Calculated properties

With PBEsol with the coupling to phonons, we obtain for NaLi4 in I4/mmm a γ of 7.15 mJ/(mol K²). With r²SCAN+rVV10, we obtain for LiB2CN in Pmma an atomic volume of 8.5 A^3/atom. Calculations on Zn6GeO8 in Fm-3m with DFT-r2SCAN yield an atomic volume of 10.2 A^3/atom. With a calculation of effective masses (r²SCAN on HSE06's structure, without spin-orbit coupling), we obtain for orthorhombic Mg4ScPS4 in Cmmm (remark: or more) a heaviest principal electron mass of 50 m₀.